Computed values

optB88-vdW//rev-vdW-DF2 run on the reaction cyclo[C(CH2)CCCCHCH]* → cyclo[C(CH)CCCCHCH]* + H* on Ru(10-15) (remark: not checked against measurements) finished: reaction energy (each species adsorbed separately) = 0.16 eV
rev-vdW-DF2 run on Ni(C₂H₅)Cl(ads) → NiCl(ads) + C₂H₅(ads) on mixed-terminated (Al/Ni) NiAl(110) (remark: this method puts whole depositions too far uphill) finished: reaction energy (each species adsorbed separately) = 0.48 eV
r²SCAN+rVV10 run on 4H-SiC (112̄0) surface with all dangling bonds capped by H, reaction SiCl2(g) + H* → SiHCl2* (insertion in a surface bond) at a surface Si atom, 1.07 nm² supercell finished: length of the new Si-Si bond in the product = 2.39 Å, length of the new Si-H bond in the product = 1.48 Å
PBE0-D3(BJ) on r²SCAN+rVV10 geometries run on B- and P-doped silica glass with B:P:Si = 3:2:14 (simulated as Si₂₈B₆P₄O₇₅), reaction Si-O + NH3 → Si-NH2 + H-O of one molecule with one Si-O bond, at one 1.63 Å bond selected for a low transition-state energy, attacked Si coordinated by 4 O, leaving O by 1 P and 1 Si, Si–O–P angle 151° (remark: barely checked against measurements; the glass is a bond-switching model; probably about 0.2 eV too low, to judge by coupled cluster on molecules) finished: transition-state energy (relative to the free gas and the empty glass) = 0.10 eV, activation barrier (from the molecule's lowest state beside the bond) = 0.63 eV
RPBE//r²SCAN+rVV10 run on α-quartz SiO2(0001) with 9.7 geminal silanols per nm², etch step (*O)SiF3 + HCl(g) + H2O(g) → *OH + H2O(g) + SiClF3(g) (HCl breaking the last Si-O back bond, with H2O as the proton's relay; once the site has reacted with 1 HF), 1.44 nm² cell (remark: r2SCAN+rVV10 missed its lab check on barriers) finished: transition-state energy (relative to the separated reactants) = 1.52 eV, reverse barrier (from the adsorbed products) = 1.95 eV
r²SCAN on HSE06 geometries run on baddeleyite-type HfO₂, defect pair of the oxygen vacancy and lanthanum substituting for hafnium, charge -2, spin 1/2, on the O site with 3 Hf at a mean 2.08 Å, about C1 symmetry, nucleus: Hf with 6 O at 2.13 to 2.44 Å, with the most spin (remark: hardly checked against measurements for such a metal; the orbital term is left out, and may be large; the isotropic part lacks core polarization) finished: isotropic ¹⁷⁷Hf hyperfine coupling a = 112 MHz, axial ¹⁷⁷Hf hyperfine coupling b (A∥ = a + 2b) = -7.63 MHz
binary-encounter-Bethe (BEB) theory on Hartree-Fock orbitals with an ωB97M-V threshold run on gaseous Zn(NEtMe)2, name: bis(ethylmethylamido)zinc (remark: not checked against measurements) finished: total electron-impact ionization cross section at 8 eV = 0.207 Å², total electron-impact ionization cross section at 10 eV = 1.07 Å², total electron-impact ionization cross section at 12 eV = 1.88 Å², total electron-impact ionization cross section at 15 eV = 3.78 Å², total electron-impact ionization cross section at 20 eV = 8.55 Å², total electron-impact ionization cross section at 30 eV = 15.8 Å²
HSE06 on r²SCAN geometries run on amorphous oxide with a metal composition of In:Ga:Zn = 2:2:1, Ga atom (bonded to 5 O at 1.90 to 1.97 Å), melt-quench model no. 3, without defects (remark: such values missed their lab check; a learned potential made the glass) finished: quadrupole coupling C_Q of ⁷¹Ga = 14.1 MHz
RPBE on r²SCAN geometries run on ZrB2 [P6/mmm], W on Zr's site, rich limits set by the pure elements or spontaneous vacancies, ignoring other compounds (remark: not checked against measurements; may not be converged with the cell's size) finished: solution energy (Zr-rich, W from bulk W) = 2.64 eV, solution energy (B-rich, W from bulk W) = -0.34 eV
PW6B95-D3(BJ)//ωB97X-D3(BJ) run on protonolysis reaction TiBr₄(g) + HCOOH(g) → Ti(HCOO)Br₃(g) + HBr(g) (remark: the same calculation in ωB97M-V missed its lab check on transition metals' reaction enthalpies) finished: reaction enthalpy at 298 K = 25.8 kJ/mol
r²SCAN+rVV10 run on clean (111) surface of platinum, inhibitor layer of acetic acid (bound by AcOH → C2H3O2* + ½ H2), surface cell area 1.67 nm² (remark: this method missed its lab check on layers' densities and losses) finished: reaction energy per added molecule (from 0 to 0.6 per nm²) = -0.52 eV, reaction energy per added molecule (from 0.6 to 1.2 per nm²) = -0.56 eV, reaction energy per added molecule (from 1.2 to 2.4 per nm²) = -0.57 eV, reaction energy per added molecule (from 2.4 to 3 per nm²) = -0.53 eV, reaction energy per added molecule (from 3 to 4.2 per nm²) = -0.49 eV, reaction energy per added molecule (from 4.2 to 4.8 per nm²) = -0.54 eV
ωB97M-V//ωB97X-D3(BJ) run on the gas-phase dissociation SnMeF → SnMe + F (remark: not checked against measurements) finished: bond dissociation energy at 0 K = 5.08 eV
r²SCAN-D4//ωB97X-D3(BJ) run on gaseous HfF4(OMe2), name: (dimethyl ether)tetrafluorohafnium (remark: not checked against measurements; the ion is at best metastable) finished: anion vertical detachment energy = 1.71 eV
r²SCAN+rVV10 run on tetragonal (P42/nmc) Hf₀.₅Zr₀.₅O₂ co-doped with La on 6.25% and Ge on 3.12% of the cation sites, with compensating vacancies on 1.56% of the O sites, 0 GPa, Zr₁₅Hf₁₄La₂GeO₆₃ quasirandom supercell, single configuration (remark: not checked against measurements) finished: shortest edge of the pseudocubic cell = 5.108 Å, middle edge of the pseudocubic cell = 5.108 Å, longest edge of the pseudocubic cell = 5.187 Å
one-shot HSE06 on r²SCAN+rVV10 orbitals and geometries run on vacuum-separated Hf₀.₅Zr₀.₅O₂ (001) slab containing 8 cation layers and constructed from the monoclinic structure (space group P21/c), alternating Hf and Zr planes, 2 O per surface per 27 Å² cell replaced by 2 F each (remark: this method missed its lab check; the k-mesh can miss a band edge) finished: ionisation energy (from the bulk band edge, face with the higher vacuum level) = 10.20 eV, ionisation energy (from the bulk band edge, face with the lower vacuum level) = 10.12 eV
HSE06-D3(BJ)//r²SCAN+rVV10 run on Si(111), with one H on each top Si atom, etch step (*Si)3SiCl + Cl2(g) → (*Si)2SiCl2 + *SiCl (Cl2 breaking the Si-Si back bond), 1.15 nm² cell (remark: r2SCAN+rVV10 missed its lab check on barriers; a ligand bridges two atoms, which the equation doesn't show; a lower path may exist; other bonds change too) finished: reverse barrier = 1.14 eV